DFT results

r2SCAN+rVV10 predicts that a rearranged form of fluorinated hexagonal La2O3(0001), with F, after replacing 5.0 O per nm² by 2 F each (1.20 nm² cell) (remark: from a provisional projection) has a mean F-La ICOHP (added F bonded to 3 La, with at least one of those over 0.6 Å above it) of -2.76 eV and a mean F-La bond order ICOBI (added F bonded to 3 La, with at least one of those over 0.6 Å above it) of 0.30.